First-principles data

We ran r2SCAN+rVV10 on the reaction Ru(EtCp)(NC4H4) → C11H12NRu* + H* (by C-H scission; Ru(EtCp)(NC4H4) = (ethylcyclopentadienyl)(pyrrolyl)ruthenium) at a full inhibitor layer of aniline (bound by aniline → C6H6N* + ½ H2; 1.9 per nm²) on bare Ru(0001) slab (1.57 nm² cell) (remark: a spectator ligand has slipped on or left its metal; the inhibitors move aside, over an unknown barrier) and found that its Bader charge of the reacting Ru atom at the transition state is 0.09 e, its Bader charge of the reacting C atom at the transition state is -0.25 e and its Bader charge of the reacting H atom at the transition state is -0.15 e.